Ti6CON [P4_2nm] by PBEsol (remark: doubtful: the cell and its end members may not have kept one structure) → excess enthalpy over a mechanical mixture of P42/mnm Ti6C2N and P42/mnm Ti6O2N -26.27 meV/atom
Ti12C3ON2 [Cmm2] by HSE12s (remark: doubtful: the cell and its end members may not have kept one structure) → excess enthalpy over a mechanical mixture of P42/mnm Ti6C2N and P42/mnm Ti6O2N -15.58 meV/atom